Q: What does r²SCAN give for MoFe3 (space group P63/mmc, no. 194) (remark: doubtful: it relaxed to a cell whose proportions differ from the given one's by over 8%)?
A: The formation energy is 0.33 eV/atom.